Computed values

compound  space group  functional  magnetization M [μ_B/atom]
SnBrCl  P21/c  r2SCAN+rVV10  0.00
Lu2AgCuSe4  #31  r2SCAN+D4  0.00